Calculated properties

Crystal & Case & Functional & Remark & O 1s BE shift (initial state only) vs. mean O BE of the defect-free film [eV] & Defect-induced initial-state shift in the O 1s binding energy of the same atom [eV] \\
\hline
amorphous mixed oxide of indium, gallium and zinc in the atomic proportions 1:3:2 & O atom (bonded to 1 In and 2 Ga; 2.77 Å from the defect) at an O vacancy (charge +2; the missing O was bonded to 1 In and 2 Ga; nearest metals Ga at 2.4 Å, In at 2.5 Å, Ga at 2.5 Å, Zn at 2.9 Å and Zn at 3.3 Å) & r2SCAN & not checked against measurements; a learned potential made the glass; without the cell's charged background, about 0.2 eV higher per unit of positive charge; with the core hole its sign may differ & 0.05 & 0.23 \\
amorphous In-Ga oxide (In:Ga = 1:5) & O atom (bonded to 1 In and 2 Ga; 3.75 Å from the defect) at an O vacancy (charge +2; the missing O was bonded to 3 Ga; nearest metals Ga at 2.2 Å, Ga at 2.3 Å, Ga at 2.3 Å, Ga at 3.4 Å and In at 3.4 Å) & r2SCAN & not checked against measurements; a learned potential made the glass; without the cell's charged background, about 0.2 eV higher per unit of positive charge; with the core hole its sign may differ & 0.58 & 0.73 \\
amorphous mixed oxide of indium, gallium and zinc in the atomic proportions 2:1:1 & O atom (bonded to 1 In, 1 Ga and 1 Zn; 3.64 Å from the defect) at an O vacancy holding one H (charge +1; as H on metal; the missing O was bonded to 3 In and 1 Zn; nearest metals In at 2.0 Å, Zn at 2.0 Å, In at 2.3 Å, In at 2.4 Å and Ga at 3.2 Å) & r2SCAN & not checked against measurements; a learned potential made the glass; without the cell's charged background, about 0.2 eV higher per unit of positive charge; with the core hole its sign may differ & -0.28 & 0.07 \\
amorphous mixed oxide of indium, gallium and zinc in the atomic proportions 2:1:3 & O atom (bonded to 4 In; 3.92 Å from the defect) at an O vacancy (charge +2; the missing O was bonded to 2 In and 1 Zn; nearest metals Zn at 2.1 Å, In at 2.4 Å, In at 2.8 Å, Zn at 3.1 Å and Zn at 3.1 Å) & r2SCAN & not checked against measurements; a learned potential made the glass; includes a lasting rearrangement of the glass; without the cell's charged background, about 0.2 eV higher per unit of positive charge; with the core hole its sign may differ & -0.31 & 0.08 \\